Calculated properties

We ran one-shot HSE06 on r2SCAN+rVV10 orbitals and geometries on an unsupported 6-cation-layer ZrO2 (001) slab cleaved from the monoclinic P21/c phase (2×1 cell, bare, doped with 1 Be for Zr and 1 O vacancy per 54 Å² cell, dopants in the outermost cation layer) (remark: the same calculation in r2SCAN+rVV10 missed its lab check; the doped film is only metastable with the dopants in the middle) and found that its segregation energy from the film's middle (negative if favorable) is -1.785 eV per Be.
When a substrate-free film of 6 cation layers cut parallel to (10-10) from a wurtzite-type ZnO crystal (P63mc) (2×1 cell, bare, doped with 1 Be for Zn per 34 Å² cell, dopants in the outermost cation layer) is calculated with LDA on r2SCAN+rVV10 geometries (remark: the same calculation in r2SCAN+rVV10 missed its lab check), the segregation energy from the film's middle (negative if favorable) is -0.244 eV per Be.